Computed values

Zr4Cr2IrRh in P4/mmm
functional: SevenNet-l3i5 (machine-learned potential)
shear modulus (Hill average): 17.47 GPa
Young's modulus (Hill average): 50.35 GPa
elastic constant C11: 172.3 GPa
elastic constant C12: 140.3 GPa
elastic constant C13: 119.8 GPa
elastic constant C33: 176.4 GPa